Relaxed structures from a DFT study of a Si vacancy near the interface of SiO2 on Si(111)

They can include metastable forms and reference structures, such as a clean host or a free molecule. Learned potentials proposed many of the starting structures, and made any amorphous part.

A periodic cell (H6O85Si181, charge -1, net moment 1 μB), relaxed in r2SCAN:
272
Lattice="11.5491 0 0 0 13.3358 0 -0.2515 0.7446 30.4363" pbc="T T T"
Si 7.598 0.196 0.643
Si 9.526 3.621 0.562
Si 11.423 0.277 0.685
Si 1.944 3.448 0.725
Si 0.023 6.892 0.727
Si 3.744 6.926 0.734
Si 1.84 10.267 0.717
Si 5.595 10.328 0.684
Si 9.575 10.253 0.67
Si 3.765 0.384 0.768
Si 5.659 3.592 0.81
Si 7.608 6.844 0.843
Si 7.577 9.157 1.342
Si 7.631 2.456 1.393
Si 11.446 2.503 1.431
Si 1.833 12.514 1.428
Si 1.886 5.71 1.488
Si 9.601 5.8 1.488
Si 3.741 9.145 1.519
Si 11.479 9.128 1.488
Si 5.657 12.518 1.498
Si 9.527 12.465 1.474
Si 5.649 5.808 1.58
Si 3.801 2.494 1.742
Si 7.602 9.141 3.746
Si 7.628 2.461 3.785
Si 11.456 2.486 3.814
Si 9.575 5.791 3.845
Si 11.465 9.13 3.844
Si 1.83 12.489 3.808
Si 9.532 12.469 3.83
Si 1.861 5.762 3.857
Si 5.671 5.805 3.916
Si 3.76 9.139 3.868
Si 5.672 12.488 3.853
Si 3.768 2.479 4.032
Si 9.539 1.359 4.61
Si 7.629 4.683 4.61
Si 1.837 8.003 4.625
Si 5.698 8.043 4.636
Si 9.521 8.03 4.6
Si 7.601 11.345 4.59
Si 3.742 11.372 4.635
Si 11.461 11.363 4.616
Si 1.804 1.354 4.663
Si 5.717 1.358 4.664
Si 3.763 4.704 4.742
Si 11.476 4.683 4.66
Si 7.608 11.337 6.95
Si 1.807 1.35 7.024
Si 5.697 1.349 7.005
Si 9.534 1.355 6.973
Si 7.633 4.685 6.976
Si 11.473 4.687 7.013
Si 1.845 8.01 6.986
Si 5.701 8.032 6.996
Si 9.533 8.027 6.976
Si 3.749 11.364 6.998
Si 11.457 11.364 6.98
Si 3.767 4.688 7.076
Si 7.608 0.217 7.732
Si 11.432 0.239 7.811
Si 3.751 0.251 7.795
Si 1.827 3.57 7.827
Si 5.719 3.57 7.788
Si 9.544 3.571 7.782
Si 3.776 6.919 7.8
Si 7.617 6.908 7.786
Si 11.462 6.92 7.782
Si 1.82 10.235 7.769
Si 9.532 10.25 7.771
Si 5.682 10.254 7.776
Si 5.733 3.553 10.138
Si 9.55 3.554 10.137
Si -0.076 6.922 10.149
Si 1.812 10.233 10.128
Si 5.683 10.249 10.136
Si 9.528 10.259 10.139
Si 7.588 13.545 10.065
Si 3.742 0.249 10.164
Si 1.813 3.564 10.184
Si 3.786 6.9 10.152
Si 7.625 6.903 10.156
Si 11.409 13.583 10.175
Si 7.649 2.392 10.912
Si 3.783 2.499 10.913
Si 1.854 5.8 10.937
Si 5.706 5.761 10.942
Si 9.56 5.788 10.916
Si 3.75 9.132 10.895
Si 7.616 9.141 10.925
Si 1.796 12.454 10.907
Si 5.671 12.464 10.94
Si 11.433 2.456 11.021
Si 11.431 9.144 10.964
Si 9.465 12.478 10.96
Si 7.91 2.023 13.232
Si 3.766 9.104 13.236
Si 3.833 2.538 13.257
Si 5.804 5.653 13.301
Si 1.879 5.841 13.296
Si 9.603 5.77 13.267
Si 7.631 9.168 13.286
Si 11.367 9.252 13.341
Si 1.758 12.457 13.256
Si 5.609 12.454 13.314
Si 9.236 12.838 13.297
Si 11.363 2.419 13.397
Si 1.879 1.382 13.879
Si 7.813 4.399 13.946
Si 5.729 7.962 13.947
Si 5.765 1.369 14.007
Si 1.817 8.086 14.05
Si 3.69 11.317 14.044
Si -0.012 4.672 14.059
Si 9.496 7.994 14.135
Si 11.232 11.596 14.057
Si 3.801 4.734 14.194
Si 7.54 11.386 14.17
Si 1.964 1.342 16.163
Si 7.759 4.602 16.259
Si 5.724 8.045 16.26
Si 5.77 1.399 16.352
Si 9.709 1.474 16.355
Si -0.002 4.721 16.408
Si 1.897 8.055 16.401
Si 3.731 11.348 16.397
Si 11.349 11.43 16.413
Si 9.485 7.959 16.532
Si 3.807 4.736 16.642
Si 7.567 11.379 16.593
Si 3.849 13.594 17.047
Si 7.474 6.763 17.131
Si 1.732 10.29 17.075
Si 0.066 13.675 17.102
Si 7.731 13.712 17.114
Si 1.844 3.463 17.172
Si 5.836 3.627 17.158
Si -0.022 6.953 17.175
Si 9.666 3.631 17.292
Si 3.877 7.063 17.3
Si 5.588 10.178 17.254
Si 9.494 10.187 17.299
H 3.822 13.613 18.53
O 0.573 0.47 18.689
O 7.53 0.594 18.749
O 6.933 6.439 18.686
O 1.516 10.271 18.71
O 1.564 3.019 18.76
O 6.15 3.852 18.779
O 9.781 3.904 18.934
O 4.144 7.466 18.913
O 5.294 9.864 18.877
O 9.566 9.964 18.955
Si 0.16 6.815 19.499
Si 1.222 1.659 19.573
Si 6.576 5.159 19.645
Si 4.563 8.758 19.835
H 1.167 5.789 19.874
O 10.239 6.305 20.047
Si 1.613 9.577 20.148
O 7.989 11.715 20.057
Si 8.07 13.325 20.125
Si 9.534 4.838 20.238
O 0.701 8.21 20.235
O 2.563 1.118 20.299
Si 8.909 10.423 20.359
O 9.579 13.806 20.387
O 7.936 4.904 20.482
O 3.163 9.264 20.483
O 5.322 5.393 20.662
O 0.162 1.951 20.757
O 7.992 9.285 21.049
O 5.535 8.517 21.134
O 1.117 10.647 21.241
O 10.053 10.782 21.425
O 7.199 13.835 21.356
Si 10.678 0.928 21.464
O 4.785 1.45 21.567
O 10.156 4.21 21.573
Si 3.187 1.503 21.725
H 1.355 7.288 21.909
Si 6.717 9.195 22.041
Si -0.112 11.321 22.029
O -0.1 12.935 21.963
O 2.726 2.996 22.17
Si 5.199 5.543 22.268
Si 6.067 0.925 22.378
O 6.306 10.667 22.584
O 10.049 1.81 22.68
O 6.647 6.128 22.669
O 3.948 6.479 22.746
O 1.296 6.707 22.674
Si 10.453 3.379 22.907
O 2.683 13.806 22.879
O 5.124 4.14 23.074
O 6.663 2.063 23.346
O 0.441 3.465 23.309
O 5.625 13.037 23.31
O 7.096 8.443 23.448
Si 2.008 3.422 23.566
Si 2.56 6.355 23.61
O -0.004 10.87 23.564
Si 6.054 11.603 23.873
Si 7.025 6.926 24.006
Si 6.012 3.302 24.128
O 2.488 4.834 24.125
O 9.692 4.026 24.163
Si 2.286 0.736 24.435
O 8.421 6.365 24.638
O 2.369 2.324 24.697
O 0.76 13.639 24.685
O 7.215 4.107 24.812
O 4.827 11.09 24.784
O 7.35 11.75 24.85
O 2.303 10.904 24.93
H 9.869 13.088 24.85
O 5.792 6.647 25.049
O 2.411 7.201 24.996
Si 0.72 10.607 24.971
Si 8.641 4.801 25.075
O 5.048 2.828 25.338
O 0.578 9.057 25.33
O 3.311 13.268 25.392
Si 3.55 11.677 25.58
Si 11.108 13.087 25.622
Si 1.48 7.955 26.08
O 0.027 11.585 26.061
Si 7.548 11.978 26.443
O 9.072 4.686 26.631
Si 5.725 6.266 26.628
O 7.526 13.547 26.828
O 10.91 0.667 26.928
Si 5.079 3.238 26.903
O 8.949 11.298 26.895
O 5.774 4.7 27.013
O 0.361 7.132 26.951
O 7.042 7.005 27.163
O 2.476 8.604 27.19
O 3.766 11.426 27.168
O 4.36 6.796 27.276
O 6.371 11.256 27.255
O 3.615 3.293 27.56
O 5.904 2.119 27.717
O 8.468 2.43 27.803
O 10.918 3.175 27.816
O 10.639 9.373 27.799
O 1.539 1.766 27.914
Si 9.401 3.732 27.897
Si 7.298 1.352 27.951
Si -0.061 1.673 28.037
Si 3.761 8.084 28.023
O 4.907 9.217 28.034
Si 5.025 10.825 27.996
O 9.48 7.049 28.085
Si 10.922 7.783 28.066
Si 9.314 10.267 28.086
O 8.072 9.229 28.238
Si 7.979 7.616 28.29
Si 2.675 2.624 28.678
O 9.195 4.45 29.338
O 7.313 0.725 29.438
O 11.057 1.077 29.476
O 0.021 7.602 29.53
O 3.371 7.684 29.528
O 9.463 11.101 29.459
O 5.069 11.354 29.512
O 3.5 1.566 29.602
O 1.98 3.81 29.563
O 7.286 7.209 29.676
H 1.605 10.962 29.661
H 5.245 4.356 29.764

A periodic cell (H6O85Si181, charge -1, net moment 1 μB), relaxed in r2SCAN:
272
Lattice="11.5491 0 0 0 13.3358 0 -0.2515 0.7446 30.4363" pbc="T T T"
Si 7.633 0.189 0.641
Si 9.561 3.605 0.55
Si 11.455 0.273 0.689
Si 0.046 6.88 0.727
Si 3.769 6.916 0.74
Si 9.604 10.246 0.669
Si 1.874 10.256 0.714
Si 5.623 10.321 0.688
Si 3.8 0.372 0.774
Si 1.977 3.432 0.755
Si 5.694 3.579 0.817
Si 7.63 6.836 0.845
Si 7.607 9.151 1.346
Si 7.669 2.445 1.396
Si 11.475 2.491 1.449
Si 1.868 12.504 1.425
Si 1.913 5.699 1.492
Si 9.626 5.784 1.475
Si 3.773 9.136 1.522
Si 11.511 9.118 1.48
Si 5.696 12.511 1.503
Si 9.561 12.457 1.476
Si 5.675 5.796 1.583
Si 3.847 2.476 1.762
Si 7.677 2.445 3.792
Si 11.499 2.466 3.83
Si 9.612 5.772 3.833
Si 7.642 9.136 3.754
Si 11.504 9.115 3.835
Si 1.875 12.476 3.804
Si 9.574 12.457 3.832
Si 1.901 5.745 3.86
Si 5.711 5.794 3.917
Si 3.801 9.128 3.868
Si 5.721 12.477 3.859
Si 3.837 2.454 4.058
Si 9.581 1.341 4.629
Si 7.669 4.67 4.608
Si 1.876 7.988 4.617
Si 5.738 8.033 4.637
Si 9.56 8.009 4.586
Si 7.646 11.342 4.609
Si 11.506 11.347 4.605
Si 3.788 11.362 4.634
Si 1.86 1.338 4.665
Si 5.792 1.332 4.71
Si -0.035 4.667 4.656
Si 3.809 4.687 4.743
Si 1.876 1.329 7.024
Si 9.587 1.33 6.997
Si -0.031 4.668 7.006
Si 7.677 4.674 6.974
Si 1.886 7.996 6.974
Si 5.744 8.026 6.996
Si 9.576 8.004 6.957
Si -0.044 11.343 6.964
Si 7.665 11.336 6.975
Si 3.803 11.353 6.996
Si 5.806 1.31 7.068
Si 3.823 4.673 7.074
Si 9.583 10.22 7.746
Si -0.052 0.215 7.795
Si 3.828 0.238 7.796
Si 1.881 3.555 7.808
Si 5.774 3.552 7.795
Si 9.587 3.558 7.777
Si -0.045 6.899 7.763
Si 3.816 6.909 7.789
Si 7.658 6.898 7.78
Si 1.87 10.221 7.754
Si 5.734 10.247 7.781
Si 7.722 13.514 7.883
Si 5.804 3.536 10.144
Si 9.595 3.556 10.13
Si -0.029 6.896 10.123
Si 3.819 6.895 10.138
Si 1.854 10.22 10.108
Si 5.734 10.244 10.141
Si 9.601 10.24 10.1
Si -0.059 13.525 10.149
Si 1.881 3.551 10.158
Si 7.66 6.909 10.151
Si 3.856 13.574 10.16
Si 7.817 13.454 10.282
Si -0.054 2.426 10.922
Si 7.723 2.38 10.944
Si 3.844 2.489 10.902
Si 1.891 5.784 10.921
Si 5.737 5.762 10.925
Si 9.594 5.792 10.9
Si -0.073 9.103 10.929
Si 3.789 9.129 10.881
Si 7.671 9.15 10.914
Si 1.9 12.452 10.864
Si 5.78 12.456 10.961
Si 9.752 12.306 11.208
Si 3.846 2.56 13.247
Si 9.591 5.832 13.25
Si 3.74 9.155 13.22
Si 1.696 12.473 13.193
Si 7.813 2.312 13.293
Si -0.084 2.458 13.273
Si 5.724 5.748 13.285
Si 1.854 5.873 13.279
Si 7.621 9.167 13.281
Si 11.348 9.337 13.289
Si 5.64 12.493 13.319
Si 10.99 11.776 13.747
Si 1.918 1.384 13.832
Si 7.715 4.605 13.946
Si 5.682 8.02 13.946
Si 5.755 1.413 14.022
Si -0.045 4.699 14.025
Si 1.777 8.134 14.017
Si 3.661 11.367 14.015
Si 9.509 8.042 14.116
Si 9.731 1.103 14.172
Si 3.759 4.76 14.182
Si 7.435 11.296 14.271
Si 1.9 1.345 16.12
Si 11.243 11.439 16.211
Si 7.691 4.661 16.258
Si 5.671 8.053 16.262
Si 5.696 1.419 16.361
Si -0.035 4.717 16.374
Si 1.842 8.068 16.37
Si 3.671 11.353 16.357
Si 9.605 1.423 16.534
Si 9.449 7.975 16.515
Si 3.753 4.747 16.631
Si 7.493 11.346 16.644
Si 1.64 10.321 16.984
Si 3.773 13.593 17.025
Si -0.069 6.945 17.147
Si 0.038 13.616 17.08
Si 1.797 3.451 17.15
Si 5.786 3.651 17.153
Si 7.431 6.802 17.152
Si 7.592 13.672 17.181
Si 9.606 3.682 17.256
Si 3.815 7.074 17.292
Si 5.504 10.174 17.263
Si 9.466 10.2 17.288
H 3.746 13.609 18.507
O 1.433 10.369 18.62
O 1.514 2.978 18.73
O 6.902 6.476 18.714
O 0.558 13.748 18.66
O 7.369 0.565 18.81
O 6.128 3.877 18.768
O 9.738 3.935 18.898
O 4.089 7.46 18.907
O 5.207 9.873 18.882
O 9.553 9.987 18.949
Si 1.188 1.614 19.545
Si 0.112 6.868 19.476
Si 6.549 5.177 19.646
Si 4.464 8.768 19.827
H 1.146 5.89 19.89
O 10.194 6.334 20.026
O 0.528 8.335 20.094
Si 1.506 9.638 20.053
O 7.939 11.689 20.06
Si 7.998 13.295 20.148
Si 9.507 4.864 20.211
O 2.531 1.09 20.281
O 9.514 13.806 20.325
O 3.046 9.288 20.405
Si 8.861 10.395 20.351
O 7.911 4.907 20.479
O 0.115 1.907 20.717
O 5.291 5.383 20.664
O 7.914 9.255 21.004
O 5.427 8.544 21.142
O 1.034 10.725 21.145
Si 10.597 0.923 21.427
O 7.195 13.781 21.431
O 10.166 4.235 21.532
O 9.973 10.737 21.461
O 4.765 1.41 21.557
Si 3.165 1.473 21.703
Si 6.649 9.193 22.016
Si -0.18 11.316 22.007
O 11.321 12.93 21.986
O 2.708 2.97 22.139
Si 5.17 5.523 22.269
Si 6.031 0.899 22.406
O 9.958 1.833 22.616
O 1.367 6.85 22.593
O 6.283 10.672 22.578
O 6.618 6.111 22.667
O 3.919 6.454 22.747
Si 10.418 3.381 22.862
O 2.653 13.782 22.859
H 0.6 7.294 22.957
O 5.096 4.124 23.08
O 0.408 3.395 23.27
O 5.572 13.025 23.348
O 6.621 2.046 23.363
O 7.046 8.436 23.421
Si 1.977 3.393 23.528
O 0.014 10.826 23.525
Si 2.535 6.359 23.604
Si 6.033 11.588 23.882
Si 6.995 6.924 23.994
Si 5.99 3.297 24.139
O 9.683 4.061 24.117
O 2.417 4.825 24.067
Si 2.273 0.718 24.418
O 8.399 6.372 24.622
O 2.36 2.309 24.668
O 0.749 13.619 24.678
O 7.209 4.1 24.801
O 4.818 11.057 24.8
O 7.339 11.74 24.846
Si 0.713 10.584 24.946
O 2.295 10.882 24.944
H 9.854 13.103 24.864
O 5.776 6.641 25.049
O 2.384 7.165 25.012
Si 8.63 4.805 25.057
O 0.576 9.024 25.295
O 5.035 2.842 25.36
O 3.299 13.251 25.375
Si 3.542 11.663 25.586
Si 11.102 13.07 25.622
O -0.001 11.552 26.026
Si 1.473 7.945 26.094
Si 7.543 11.973 26.44
O 9.086 4.682 26.607
Si 5.724 6.272 26.632
O 7.521 13.543 26.82
Si 5.091 3.247 26.925
O 8.944 11.295 26.893
O 10.943 13.966 26.946
O 5.791 4.708 27.025
O 0.348 7.125 26.951
O 7.038 7.026 27.155
O 2.469 8.601 27.194
O 3.761 11.433 27.177
O 4.355 6.797 27.275
O 6.367 11.253 27.252
O 3.631 3.306 27.586
O 5.92 2.125 27.727
O 8.484 2.424 27.769
O 10.937 3.159 27.772
O 10.638 9.367 27.792
Si 7.314 1.351 27.945
O 1.565 1.762 27.919
Si 9.423 3.721 27.871
Si -0.037 1.664 28.034
Si 3.758 8.084 28.028
O 4.9 9.22 28.031
Si 5.023 10.829 28.001
O 9.473 7.046 28.089
Si 10.915 7.778 28.073
Si 9.317 10.269 28.086
O 8.074 9.234 28.247
Si 7.974 7.621 28.293
Si 2.695 2.616 28.697
O 9.233 4.425 29.322
O 7.348 0.727 29.432
O 11.076 1.096 29.481
O 0.03 7.594 29.526
O 3.376 7.68 29.532
O 9.483 11.103 29.455
O 5.083 11.352 29.517
O 3.529 1.555 29.606
O 1.999 3.79 29.592
O 7.282 7.208 29.675
H 1.645 10.95 29.657
H 5.279 4.339 29.771

A periodic cell (H6O85Si181), relaxed in r2SCAN:
272
Lattice="11.5491 0 0 0 13.3358 0 -0.2515 0.7446 30.4363" pbc="T T T"
Si 7.587 0.19 0.644
Si 9.518 3.612 0.559
Si 11.413 0.267 0.691
Si 1.942 3.439 0.718
Si 0.016 6.884 0.735
Si 3.741 6.916 0.748
Si 9.562 10.242 0.669
Si 1.831 10.264 0.723
Si 5.587 10.322 0.678
Si 3.76 0.38 0.771
Si 5.648 3.588 0.82
Si 7.597 6.835 0.861
Si 7.62 2.45 1.393
Si 11.44 2.496 1.428
Si 7.564 9.15 1.351
Si 1.827 12.512 1.435
Si 1.878 5.7 1.49
Si 9.593 5.789 1.492
Si 3.733 9.141 1.518
Si 11.469 9.123 1.488
Si 5.648 12.509 1.499
Si 9.515 12.455 1.473
Si 5.636 5.796 1.61
Si 3.792 2.488 1.752
Si 7.612 2.454 3.786
Si 11.443 2.477 3.813
Si 7.588 9.134 3.756
Si 11.452 9.125 3.842
Si 1.82 12.486 3.817
Si 9.517 12.46 3.829
Si 1.838 5.755 3.86
Si 9.559 5.777 3.851
Si 3.75 9.134 3.869
Si 5.66 12.48 3.855
Si 3.752 2.471 4.045
Si 5.641 5.788 3.952
Si 9.523 1.351 4.605
Si 7.612 4.672 4.622
Si 1.823 8 4.622
Si 5.683 8.034 4.646
Si 9.509 8.017 4.593
Si 7.587 11.342 4.6
Si 3.731 11.366 4.639
Si 11.449 11.359 4.614
Si 5.705 1.349 4.672
Si 1.788 1.351 4.677
Si 11.46 4.669 4.671
Si 3.715 4.69 4.777
Si 1.787 1.346 7.044
Si 5.683 1.346 7.017
Si 9.513 1.346 6.969
Si 7.605 4.675 6.989
Si 11.447 4.67 7.03
Si 1.828 8.015 6.983
Si 5.687 8.021 7.006
Si 9.524 8.007 6.963
Si 7.596 11.336 6.962
Si 3.74 11.362 7.003
Si 11.442 11.358 6.979
Si 3.684 4.674 7.122
Si 9.524 10.227 7.748
Si 3.739 0.249 7.801
Si 7.598 0.218 7.764
Si 11.409 0.238 7.806
Si 5.662 3.582 7.764
Si 9.522 3.552 7.791
Si 3.748 6.921 7.803
Si 7.61 6.897 7.787
Si 11.455 6.908 7.777
Si 1.808 10.243 7.773
Si 5.672 10.246 7.78
Si 1.742 3.531 7.941
Si 5.63 3.595 10.097
Si -0.067 6.902 10.14
Si 1.805 10.249 10.134
Si 5.681 10.239 10.138
Si 9.528 10.202 10.104
Si 7.586 13.554 10.112
Si 3.734 0.258 10.168
Si 9.504 3.533 10.154
Si 3.75 6.906 10.15
Si 7.627 6.887 10.156
Si 11.378 13.553 10.172
Si 1.659 3.486 10.36
Si 7.537 2.461 10.845
Si 3.726 2.503 10.934
Si 5.679 5.798 10.923
Si 9.575 5.77 10.915
Si 3.736 9.146 10.898
Si 7.617 9.12 10.914
Si 9.474 12.399 10.915
Si 1.787 12.48 10.917
Si 5.667 12.462 10.932
Si 1.841 5.77 10.965
Si 11.447 9.119 10.953
Si 11.195 2.303 11.277
Si 7.654 2.488 13.168
Si 3.755 9.244 13.233
Si 3.838 2.581 13.274
Si 9.765 5.677 13.254
Si 1.948 5.833 13.319
Si 5.763 5.856 13.278
Si 7.71 9.134 13.27
Si -0.065 9.162 13.329
Si 5.705 12.485 13.296
Si 9.499 12.504 13.265
Si 1.752 12.691 13.256
Si 9.744 1.499 13.664
Si 1.738 1.749 13.85
Si 7.743 4.71 13.921
Si 5.72 8.118 13.949
Si 5.752 1.396 14.028
Si 0.201 4.46 14.049
Si 3.708 11.487 14.036
Si 9.604 7.938 14.13
Si 1.901 8.073 14.075
Si -0.112 11.437 14.056
Si 3.875 4.776 14.2
Si 7.618 11.348 14.163
Si 1.995 1.437 16.105
Si 9.757 1.505 16.175
Si 7.756 4.685 16.236
Si 5.746 8.088 16.263
Si 5.796 1.438 16.359
Si 0.075 4.727 16.373
Si 1.937 8.084 16.422
Si 3.761 11.4 16.385
Si 11.412 11.421 16.416
Si 9.538 7.959 16.525
Si 3.838 4.767 16.644
Si 7.604 11.359 16.573
Si 3.86 13.646 17.016
Si 0.128 13.7 17
Si 7.776 13.7 17.001
Si 7.5 6.819 17.149
Si 1.793 10.324 17.116
Si 1.885 3.494 17.227
Si 5.868 3.669 17.153
Si 9.691 3.697 17.184
Si 0.029 6.953 17.161
Si 3.913 7.087 17.308
Si 5.598 10.207 17.27
Si 9.545 10.195 17.293
H 3.764 13.735 18.493
O 0.494 0.573 18.609
O 7.807 0.635 18.628
O 6.95 6.493 18.696
O 1.639 10.351 18.749
O 1.602 3.048 18.807
O 6.198 3.887 18.764
O 9.772 3.86 18.843
O 4.192 7.472 18.913
O 5.28 9.896 18.884
O 9.593 9.986 18.943
Si 0.239 6.812 19.488
Si 1.207 1.669 19.568
Si 6.61 5.195 19.64
Si 4.581 8.764 19.848
H 1.299 5.849 19.862
O 10.333 6.231 20.012
O 8.001 11.736 20.013
O 0.645 8.281 20.109
Si 8.129 13.345 20.069
Si 9.575 4.79 20.176
Si 1.639 9.573 20.16
O 2.523 1.056 20.283
Si 8.93 10.451 20.345
O 7.986 4.926 20.438
O 3.178 9.223 20.509
O 9.618 13.769 20.465
O 5.357 5.404 20.657
O 0.168 1.94 20.769
O 8.025 9.306 21.034
O 5.577 8.517 21.123
O 7.144 0.583 21.176
O 1.137 10.627 21.265
O 10.068 10.828 21.408
Si 10.722 0.909 21.52
O 4.753 1.444 21.525
O 10.156 4.123 21.508
Si 3.161 1.471 21.704
Si 6.752 9.198 22.032
Si -0.088 11.312 22.043
O -0.034 12.926 21.999
O 2.7 2.968 22.131
Si 6.073 0.946 22.29
Si 5.217 5.544 22.265
O 1.415 6.817 22.588
O 6.336 10.664 22.574
O 10.107 1.792 22.738
O 6.667 6.117 22.675
O 3.971 6.487 22.738
Si 10.467 3.379 22.893
O 2.682 13.788 22.877
H 0.613 7.186 22.964
O 5.123 4.137 23.058
O 5.693 13.044 23.229
O 6.678 2.079 23.259
O 0.451 3.548 23.282
O 7.136 8.437 23.432
Si 2.016 3.428 23.534
Si 2.594 6.367 23.61
O -0.015 10.833 23.572
Si 6.079 11.621 23.846
Si 7.037 6.928 24.008
Si 6.022 3.284 24.094
O 9.693 4.063 24.118
O 2.535 4.831 24.081
Si 2.279 0.735 24.43
O 8.426 6.363 24.65
O 2.351 2.327 24.669
O 4.834 11.134 24.744
O 0.757 13.632 24.692
O 7.222 4.088 24.789
O 7.361 11.76 24.839
O 2.312 10.902 24.919
H 9.872 13.06 24.858
O 5.8 6.666 25.047
O 2.397 7.177 25.011
Si 0.731 10.595 24.975
Si 8.64 4.792 25.066
O 5.066 2.783 25.301
O 0.595 9.037 25.323
O 3.307 13.277 25.391
Si 3.558 11.686 25.565
Si 11.111 13.069 25.631
Si 1.484 7.942 26.105
O 0.04 11.569 26.066
Si 7.554 11.968 26.436
O 9.081 4.659 26.617
Si 5.72 6.251 26.62
O 7.533 13.533 26.833
Si 5.071 3.207 26.867
O 8.95 11.278 26.888
O 10.907 13.985 26.936
O 5.749 4.676 26.966
O 0.354 7.122 26.959
O 3.777 11.414 27.148
O 7.042 6.957 27.182
O 2.478 8.591 27.21
O 6.374 11.239 27.238
O 4.358 6.785 27.273
O 3.607 3.257 27.529
O 5.9 2.103 27.696
O 8.463 2.419 27.807
O 10.916 3.158 27.823
O 10.63 9.356 27.801
Si 7.293 1.341 27.949
O 1.535 1.746 27.927
Si 9.4 3.716 27.896
Si -0.065 1.655 28.046
Si 3.77 8.07 28.034
O 4.911 9.207 28.034
Si 5.031 10.815 27.987
O 9.474 7.029 28.104
Si 10.912 7.768 28.078
Si 9.301 10.248 28.083
O 8.06 9.206 28.226
Si 7.969 7.594 28.302
Si 2.678 2.611 28.672
O 9.189 4.44 29.335
O 7.296 0.721 29.439
O 11.047 1.06 29.483
O 0.019 7.592 29.538
O 3.39 7.665 29.539
O 9.442 11.081 29.458
O 5.073 11.346 29.504
O 3.507 1.564 29.606
O 1.994 3.804 29.558
O 7.272 7.206 29.693
H 1.596 10.966 29.666
H 5.227 4.363 29.774
